Computed values

When MnFe2S4 (I-4) (start: r²SCAN) is calculated with G₀W₀@r2SCAN, the r2SCAN+G0W0 band gap is 1.54 eV, the minimum spin-conserving direct band gap (r2SCAN+G0W0) is 1.96 eV, the energy separation between spin-up and spin-down conduction band edges from one-shot GW on r2SCAN is 0.14 eV and the VBM spin splitting from G0W0 with an r2SCAN starting point is 0.42 eV.

We ran r2SCAN+rVV10 on Li16V3S11 (R-3m) and found that its cell volume per atom is 15.0 Å³ per atom.

We ran r2SCAN on Lu2MnCo5B2 (P4/mbm) and found that its cell volume per atom is 11.9 Å³ per atom.

We ran r2SCAN on CsCu6O8 (Pmmm) and found that its ρ_calc is 4.84 g/cm^3, its energy above the lowest-energy combination of other phases is 14 meV/atom, its cohesion energy is 3.93 eV per atom and its electronic density of states at the Fermi level N(E_F) is 0.23 per eV per atom.

We ran r2SCAN on TaMo13As (P4/nmm) and found that its cell volume per atom is 15.9 Å³ per atom.

We ran r2SCAN+rVV10 on Cs6NaPb5Br18 (P-1) and found that its shear modulus μ is 7 GPa and its modulus of elasticity in tension is 18 GPa.

When NaMg2Al2SbTe4 (C2) (start: r²SCAN) is calculated with GW (G₀W₀@r2SCAN), the theoretical E_g is 3.38 eV.

We ran r2SCAN on RbHf9N10 (P-3m1) and found that its Wulff area fraction of the main facet family is 76 %, its elongation of the equilibrium crystal habit is 1, its sphericity of the Wulff shape is 0.56 and its E_form (5 nm NP) is -1.668 eV per atom.